Zn2NiTi [Fm-3m, no. 225] was studied in MACE-MPA-0 (machine-learned potential), where its enthalpy of formation equals -0.22 eV/atom.
Al2InSb3 [P3m1, no. 156] was studied in DFT (r2SCAN) (remark: doubtful: differences from other cells or methods may come from unequal k-meshes, smearings or other settings), where its enthalpy of formation equals -0.23 eV/atom.
WHfCSi [R3m, no. 160] was studied in PET-MAD-S 1.6 (machine-learned potential), where its enthalpy of formation equals -0.38 eV/atom.
Within PET-OMAD-S (machine-learned potential), Sc2YN3 [I4/mmm] is found to have an enthalpy of formation of -1.96 eV/atom.
Pb2GeSi [R3m, no. 160] was studied in DFT (r2SCAN) (remark: doubtful: it includes the strain energy of another functional's geometry), where its enthalpy of formation equals 0.36 eV/atom.
MgLa6Al [P4/mmm] was studied in PET-OMAD-S (machine-learned potential), where its enthalpy of formation equals -0.19 eV/atom.
VTl2CS [P-6m2, no. 187] was studied in BLYP, where its enthalpy of formation equals 0.17 eV/atom.
Within DFT-PBEsol, SnHfSi2O8 [Immm, no. 71] (remark: doubtful: it includes the strain energy of another functional's geometry) is found to have an enthalpy of formation of -2.52 eV/atom.
Within DFT-PBE, GaInPd4 [P-6m2, no. 187] (remark: doubtful: it includes the strain energy of another functional's geometry) is found to have an enthalpy of formation of -0.45 eV/atom.
WTiTe4 [P-6m2] was studied in optB88-vdW, where its enthalpy of formation equals -0.36 eV/atom.
Within DFT-PBEsol, Nb3Ti2Ge3 [P63/mcm] is found to have an enthalpy of formation of -0.62 eV/atom.
Within DFT-PBEsol, TaLi5O5 [C2/m, no. 12] is found to have an enthalpy of formation of -2.40 eV/atom.
GaB3N2P2 [Cm, no. 8] was studied in DFT (LDA) (remark: doubtful: it includes the strain energy of another functional's geometry), where its enthalpy of formation equals -0.41 eV/atom.
Nb2SnPbO6 [P4/mmm, no. 123] was studied in LAK (remark: doubtful: it includes the strain energy of another functional's geometry), where its enthalpy of formation equals -2.06 eV/atom.
TiMnGa2 [Cmmm] was studied in DFT (r2SCAN) (remark: doubtful: it includes the strain energy of another functional's geometry), where its enthalpy of formation equals -0.36 eV/atom.
Within PET-OMat-S (machine-learned potential), Ge2ScGaS5 [P3m1] (remark: doubtful: it includes the strain energy of another functional's geometry) is found to have an enthalpy of formation of -0.74 eV/atom.
Nb4Mn2Na2O13 [C2/m, no. 12] was studied in PBE+U, where its enthalpy of formation equals -2.74 eV/atom.
Within DFT (LDA), InAlSb2 [F-43m, no. 216] is found to have an enthalpy of formation of -0.11 eV/atom.
Ti2YLaO6 [P-3m1, no. 164] was studied in DFT-PBE, where its enthalpy of formation equals -3.14 eV/atom.
HfSrO2 [R3m, no. 160] was studied in vdW-DF-C09, where its enthalpy of formation equals -2.67 eV/atom.
Within MACE-MPA-0 (machine-learned potential), GaAl2La3O9 [P-3m1, no. 164] is found to have an enthalpy of formation of -3.23 eV/atom.
Within revTPSS, CuMgO2 [P4mm, no. 99] (remark: doubtful: it includes the strain energy of another functional's geometry) is found to have an enthalpy of formation of -1.31 eV/atom.
In3ScN4 [Pm] was studied in SevenNet-0 (machine-learned potential), where its enthalpy of formation equals -0.39 eV/atom.
Within optB88-vdW, PbGe3S2Se2 [Imm2, no. 44] is found to have an enthalpy of formation of -0.42 eV/atom.